{"compound": "ZnInGaO4 (zinc indium gallium oxide)", "space_group": "No. 160", "system": "Ta-for-Zn substitution, ordered structure, +3 charge state, defect concentration 1×10²⁰ cm⁻³, electron-phonon scattering neglected", "method": "HSE06 (partly with r2SCAN force constants) + T-matrix and Boltzmann transport", "remark": "the same calculation in r2SCAN missed its lab check on dopants that give free carriers; the defect's scattering is probably a little low; the real, disordered material conducts heat much less well", "avg. phonon-defect relaxation rate 1/τ_def (f = 0.5 THz) [ns⁻¹]": 0.11, "avg. phonon-defect relaxation rate 1/τ_def (f = 1 THz) [ns⁻¹]": 2.2, "avg. phonon-defect relaxation rate 1/τ_def (f = 1.5 THz) [ns⁻¹]": 19, "avg. phonon-defect relaxation rate 1/τ_def (f = 2 THz) [ns⁻¹]": 220, "avg. phonon-defect relaxation rate 1/τ_def (f = 3 THz) [ns⁻¹]": 99, "avg. phonon-defect relaxation rate 1/τ_def (f = 4 THz) [ns⁻¹]": 100}
{"compound": "cubic AlP", "system": "Y-for-Al substitution, N_defect = 1E+20 cm-3, zero defect charge", "method": "HSE06 (partly with r2SCAN force constants) + T-matrix and Boltzmann transport", "remark": "the same calculation in r2SCAN missed its lab check; from a small supercell, whose images affect the defect strongly", "avg. phonon-defect relaxation rate 1/τ_def (f = 1 THz) [ns⁻¹]": 0.82, "avg. phonon-defect relaxation rate 1/τ_def (f = 1.5 THz) [ns⁻¹]": 12, "avg. phonon-defect relaxation rate 1/τ_def (f = 2 THz) [ns⁻¹]": 500, "avg. phonon-defect relaxation rate 1/τ_def (f = 3 THz) [ns⁻¹]": 84, "avg. phonon-defect relaxation rate 1/τ_def (f = 4 THz) [ns⁻¹]": 96, "avg. phonon-defect relaxation rate 1/τ_def (f = 6 THz) [ns⁻¹]": 72}
{"compound": "zinc-blende BAs", "system": "Ni at an interstitial site, N_defect = 1E+20 cm-3, zero defect charge", "method": "PBEsol (partly with r2SCAN force constants) + T-matrix and Boltzmann transport", "remark": "the same calculation in r2SCAN missed its lab check", "avg. phonon-defect relaxation rate 1/τ_def (f = 1.5 THz) [ns⁻¹]": 3.8, "avg. phonon-defect relaxation rate 1/τ_def (f = 2 THz) [ns⁻¹]": 430, "avg. phonon-defect relaxation rate 1/τ_def (f = 3 THz) [ns⁻¹]": 17, "avg. phonon-defect relaxation rate 1/τ_def (f = 4 THz) [ns⁻¹]": 21, "avg. phonon-defect relaxation rate 1/τ_def (f = 6 THz) [ns⁻¹]": 26, "avg. phonon-defect relaxation rate 1/τ_def (f = 8 THz) [ns⁻¹]": 29}
{"compound": "beta-Si3N4", "space_group": "P63/m", "system": "Sb on Si's site, charge -1, Sb relaxed off the site, like an interstitial beside a vacancy, no free-carrier scattering, 1e20 defects/cm³", "method": "r2SCAN + T-matrix and Boltzmann transport", "remark": "this method missed its lab check on dopants that give free carriers; the defect's scattering is probably a little low; this method makes the pure crystal's conductivity far too high", "avg. phonon-defect relaxation rate 1/τ_def (f = 2 THz) [ns⁻¹]": 3.8, "avg. phonon-defect relaxation rate 1/τ_def (f = 3 THz) [ns⁻¹]": 110, "avg. phonon-defect relaxation rate 1/τ_def (f = 4 THz) [ns⁻¹]": 180, "avg. phonon-defect relaxation rate 1/τ_def (f = 6 THz) [ns⁻¹]": 140, "avg. phonon-defect relaxation rate 1/τ_def (f = 8 THz) [ns⁻¹]": 190, "avg. phonon-defect relaxation rate 1/τ_def (f = 12 THz) [ns⁻¹]": 150}
{"compound": "beta-Ga2O3", "system": "Se-for-O substitution, 3-fold O site (2 Ga_oct neighbors), q = 0, n_def = 1e20 cm⁻³", "method": "PBEsol (partly with r2SCAN force constants) + T-matrix and Boltzmann transport", "remark": "the same calculation in r2SCAN missed its lab check; the longest shear waves are probably too slow", "avg. phonon-defect relaxation rate 1/τ_def (f = 1 THz) [ns⁻¹]": 0.24}
{"compound": "c-In2O3", "system": "Mg-for-In substitution, 1 × 10²⁰ cm⁻³ defects in the +1 charge state on C2 indium sites, excluding phonon scattering by free carriers", "method": "r2SCAN + T-matrix and Boltzmann transport", "remark": "this method missed its lab check on dopants that give free carriers; the defect's scattering is probably a little low", "avg. phonon-defect relaxation rate 1/τ_def (f = 0.5 THz) [ns⁻¹]": 0.057, "avg. phonon-defect relaxation rate 1/τ_def (f = 1 THz) [ns⁻¹]": 0.90, "avg. phonon-defect relaxation rate 1/τ_def (f = 1.5 THz) [ns⁻¹]": 4.8, "avg. phonon-defect relaxation rate 1/τ_def (f = 2 THz) [ns⁻¹]": 18, "avg. phonon-defect relaxation rate 1/τ_def (f = 3 THz) [ns⁻¹]": 66, "avg. phonon-defect relaxation rate 1/τ_def (f = 4 THz) [ns⁻¹]": 81}
{"compound": "alpha-Al2O3", "space_group": "No. 167", "system": "P-for-O substitution, [defect] = 1×10²⁰ cm⁻³, q = -1, ignoring scattering from mobile carriers", "method": "HSE06 (partly with r2SCAN force constants) + T-matrix and Boltzmann transport", "remark": "the same calculation in r2SCAN missed its lab check on dopants that give free carriers; the defect's scattering is probably a little low", "avg. phonon-defect relaxation rate 1/τ_def (f = 2 THz) [ns⁻¹]": 1.5, "avg. phonon-defect relaxation rate 1/τ_def (f = 3 THz) [ns⁻¹]": 9.2, "avg. phonon-defect relaxation rate 1/τ_def (f = 4 THz) [ns⁻¹]": 46, "avg. phonon-defect relaxation rate 1/τ_def (f = 6 THz) [ns⁻¹]": 270, "avg. phonon-defect relaxation rate 1/τ_def (f = 8 THz) [ns⁻¹]": 220, "avg. phonon-defect relaxation rate 1/τ_def (f = 12 THz) [ns⁻¹]": 230}
{"compound": "ZnO (zinc oxide)", "system": "O vacancy, N_defect = 1E+20 cm-3, zero defect charge", "method": "r2SCAN + T-matrix and Boltzmann transport", "remark": "this method missed its lab check; a lower structure may have been missed; this charge state may not be the stable one", "avg. phonon-defect relaxation rate 1/τ_def (f = 1.5 THz) [ns⁻¹]": 1.8, "avg. phonon-defect relaxation rate 1/τ_def (f = 2 THz) [ns⁻¹]": 8.5, "avg. phonon-defect relaxation rate 1/τ_def (f = 3 THz) [ns⁻¹]": 51, "avg. phonon-defect relaxation rate 1/τ_def (f = 4 THz) [ns⁻¹]": 52}